Calculated properties

GeSi [P21, #4] was studied in DFT (r2SCAN), where its electron effective mass along a equals 0.22 m₀, its conduction-band effective mass along b equals 0.22 m₀ and its electron effective mass along [001] equals 0.92 m₀.
Within r²SCAN+U, NaLi3NiTeO6 [C2, #5] is found to have an atomic volume of 9.8 Å3/atom.
Within DFT (r2SCAN), Ag3Sb [Pmmn, #59] is found to have an elastic modulus c11 of 114 GPa, an elastic modulus c12 of 72.2 GPa, an elastic modulus c13 of 74.4 GPa, an elastic modulus c22 of 115 GPa, an elastic modulus c23 of 66.6 GPa and an elastic modulus c33 of 101 GPa.
Within DFT (r2SCAN), LaBi5O9 [Cm, #8] is found to have a number of electrons in occupied 6p states per Bi atom of 1.4, a centroid of the occupied Bi 6p PDOS (E_VBM = 0) of -3.77 eV, a number of electrons in occupied 2p states per O atom of 4.9 and a centroid of the occupied O 2p PDOS (E_VBM = 0) of -2.64 eV.
Y2SiS5 [P21/c, #14] was studied in DFT (r2SCAN), where its number of electrons in occupied 4d states per Y atom equals 1.7, its number of electrons in occupied 3p states per Si atom equals 2.2, its number of electrons in occupied 3p states per S atom equals 4.7 and its centroid of the occupied S 3p PDOS (E_VBM = 0) equals -2.26 eV.
Within hybrid DFT (HSE06), NiTi3Te6 [R-3] is found to have a calculated energy gap of 0.00 eV.
SrCa8Ir2 [C2/m, #12] was studied in DFT (r2SCAN), where its mean atoms-in-molecules (AIM) charge on Sr equals 0.66 e, its mean atoms-in-molecules (AIM) charge on Ca equals 0.82 e and its mean atoms-in-molecules (AIM) charge on Ir equals -3.33 e.
Within DFT (r2SCAN), Zr2Co2Ga [C2/c, #15] is found to have a mean atoms-in-molecules (AIM) basin volume for Zr of 14.7 Å³, a mean atoms-in-molecules (AIM) basin volume for Co of 16.5 Å³ and a mean atoms-in-molecules (AIM) basin volume for Ga of 17.3 Å³.
LaMg2GaGe [I4mm, #107] was studied in DFT (r2SCAN), where its EFG tensor eigenvalue V_zz for La equals 5.43 ×10²¹ V/m², its η of the EFG at La equals 0.00, its La quadrupolar coupling constant C_Q (absolute value) equals 27.1 MHz, its position of the highest-frequency peak in the lanthanum NQR spectrum equals 5.80 MHz, its EFG tensor eigenvalue V_zz for Mg equals -0.62 ×10²¹ V/m² and its η of the EFG at Mg equals 0.63.
Within DFT (r2SCAN), Ba2ZnGe2 [C2/m, #12] is found to have a g(E_F) of 0.040 per eV per atom.
ZrAgIn [P-6m2, #187] was studied in DFT (r2SCAN) (remark: metallic, and in good metals electrons carry most of the heat), where its Pugh's ductility index (B/G) equals 1.88, its longitudinal sound velocity equals 4.55 km/s, its speed of sound (transverse waves) equals 2.54 km/s, its Debye-averaged speed of sound equals 2.83 km/s, its θ_D equals 307 K and its minimum lattice contribution to the thermal conductivity equals 0.71 W m⁻¹ K⁻¹.
Within DFT (r2SCAN), LaPtAuAl5 [Imm2, #44] is found to have a number of electrons in occupied 5d states per Au atom of 9.5, an occupied Au 5d band centre relative to E_F of -6.40 eV, a number of electrons in occupied 3p states per Al atom of 2.2 and an occupied Al 3p band centre relative to E_F of -3.91 eV.
Within DFT (r2SCAN), Na2In2TeS6 [C2/m, #12] is found to have a ΔH_f of -0.77 eV per atom.
Within DFT (r2SCAN), Y6ZnSi2S14 [P3, #143] is found to have a shear modulus G of 33.5 GPa, a Young's modulus E of 86.8 GPa, a Poisson's ratio of 0.30, a theoretical density of 3.84 g/cc, a bulk modulus under hydrostatic loading of 69.9 GPa and a universal anisotropy of 0.96. Experiment gives Y6ZnSi2S14 (hexagonal, P63) a density of 3.902 g/cm³ (single crystal, calculated from X-ray cell).
CaMg3Ga2 [Immm] was studied in DFT (r2SCAN), where its g(E_F) equals 0.29 per eV per atom.
Li2CdHfF8 [I-4, #82] was studied in r²SCAN shifted to the HSE06 gap, where its long-wavelength refractive index equals 1.52, its ion-clamped dielectric constant equals 2.31, its 589 nm refractive index equals 1.53, its birefringence Δn at long wavelengths equals 0.010, its birefringence at 589 nm equals 0.011 and its Abbe coefficient equals 93.